DFT results

Task: estimate the LDA result for a neutral Ga vacancy (site 2 of 2) in In3Ga2AlN6 in Cm (36-atom cell, from the pure elements) (remark: doubtful: it includes the strain energy of another functional's geometry).
Answer: E_form 7.54 eV

Q: What does PBE+D3(BJ) give for a sheet of Bi4SeS5 in Pm (3 layers) (remark: doubtful)?
A: The valence band maximum below the vacuum level is 5.53 eV.